First-principles data

PBEsol on rescaled r²SCAN geometries gives (10-10) cleavage with H occupying interstitial sites on the fracture plane in hexagonal AlN [P6<sub>3</sub>mc, #186] (wurtzite structure, 1.62 H per nm² or 1 per 4 primitive cells of the plane, neutral cell, cut between atomic planes 1.79 Å apart, with Al and N outermost on both sides) (remark: not checked against measurements; may depend on the slab's thickness) a change in relaxed work of separation per H atom (bulk-to-surface segregation energy, negative if embrittling) of -2.95 eV, a relative change in relaxed cleavage energy compared with the pristine crystal of -16.2 % and a relaxed cleavage energy (sum over both faces) of 3.93 J m-2.
r2SCAN gives (100) cleavage with H occupying interstitial sites on the fracture plane in cubic Mo [Im-3m, #229] (20.14 H per nm² or 2 per primitive cell of the plane, neutral cell, cut between atomic planes 1.58 Å apart) (remark: may depend on the slab's thickness; r2SCAN probably overstates the clean faces' magnetism) a change in relaxed work of separation per H atom (bulk-to-surface segregation energy, negative if embrittling) of -0.97 eV and a relative change in relaxed cleavage energy compared with the pristine crystal of -44.7 %.